Formula & Space group & Theory & Result \\
\hline
Tl2ZrI4Cl2 & C2/m, monoclinic & r²SCAN+rVV10 & intralayer electron effective mass 1.1 m_e; electron DOS mass mde 1.4 m_e; 300 K effective density of conduction-band states NC 4e+19 cm^-3; energy separation to the next conduction band 0.43 eV; hole mass 0.95 m_e; in-plane hole effective mass 0.86 m_e \\
Mn3(SeO3)4 & P-1, triclinic & r²SCAN+U+rVV10 & intralayer electron effective mass 5.7 m_e; electron DOS mass mde 3.1 m_e; 300 K effective density of conduction-band states NC 1.4e+20 cm^-3; separation between the lowest conduction band and the next one of the same spin 0.07 eV; spin splitting between the conduction band edges 1.81 eV; hole mass 7.1 m_e \\
Sb4O5F2 & P21/c, monoclinic & r²SCAN+rVV10 & intralayer electron effective mass 2.4 m_e; electron DOS mass mde 5.9 m_e; 300 K effective density of conduction-band states NC 3.6e+20 cm^-3; energy separation to the next conduction band 0.00 eV; hole mass 0.77 m_e; in-plane hole effective mass 1.0 m_e \\
LiH2I & Cmcm, orthorhombic & r²SCAN+rVV10 & intralayer electron effective mass 0.45 m_e; electron DOS mass mde 1.1 m_e; 300 K effective density of conduction-band states NC 2.7e+19 cm^-3; energy separation to the next conduction band 0.31 eV; hole mass 2.2 m_e; in-plane hole effective mass 2.8 m_e \\